First-principles data

When Sn₃CuO₄ in Fmm2 is calculated with PW91, the max. atomic spin moment ms is 0.441 μB. When Mn2ZrO4 in P4322 is calculated with PBE+U, the max. atomic spin moment ms is 4.580 μB. When MnMgF₄ in Cmmm (at the lattice parameters of MgCoF₄) is calculated with LAK, the max. atomic spin moment ms is 4.601 μB. We ran HSE on NbTiVO₆ in Cm and found that its max. atomic spin moment ms is 1.811 μB.